crystal  system  theory  remark  shortest O–Hf bond length [angstrom]  longest O–Hf bond [angstrom]  H···A distance as acceptor A in O–H···A [angstrom]
(001)-oriented monoclinic HfO$_{2}$ after surface hydroxylation (7.6 × 10¹⁴ OH/cm² in bridging sites)  surface O atom (bonded to 2 Hf; accepting an H bond from O; 0.7 Å below the adsorbate-free surface's top heavy atom) beside reacted HBr (split into Br (on Hf) and H (on O)), θ = 0.95 nm⁻²  r2SCAN+rVV10  other products may be lower  1.96  2.06  1.70